| Crystal | Space group | Case | Functional | Result |
|---|---|---|---|---|
| K-Au-In compound KAu4In2 | I4/mmm | - | r²SCAN | shear modulus G 15.4 GPa; modulus of elasticity 43 GPa |
| Hf6W3Mo2Re6Zn | R-3m | - | r²SCAN | ρ_calc 15.91 g cm⁻³; cohesive energy 6.97 eV atom⁻¹; N(EF) 0.45 per eV per atom |
| normal spinel Mg2TiO4 | Fd-3m | - | GGA-PBEsol | cell volume per atom 10.5 Å³ per atom |
| F2 Hg3 Te2 | I213 | - | r²SCAN+rVV10 | computed band-gap energy 2.13 eV |
| Ti-Ta-Mn-Co compound Ti2TaMnCo4 | P4/mmm | (112) face | r²SCAN | surface formation energy 2.45 J/m² |
| Mg47Zn6OsN36 | P-6 | - | HSE | computed band-gap energy 1.24 eV |
| ScFe2Si2 (scandium iron silicide) | I4/mmm | (105) face | r²SCAN | electron work function 3.95 eV |
| CdAl3PbAs5 (cadmium aluminum lead arsenide) | R3m | - | r²SCAN | ρ_calc 5.02 g cm⁻³; ΔE vs. competing phases 164 meV/atom; cohesive energy 3.17 eV atom⁻¹ |